DFT results

Crystal & Space group & Theory & Surface formation energy [J/m²] \\
\hline
(001) tetragonal CsCu$_{4}$S$_{3}$ surface & #123 & PBE & 0.2 \\
(01$\bar{1}$5) rhombohedral Re$_{4}$As$_{6}$Se$_{3}$ surface & #160 & r²SCAN & 1.1 \\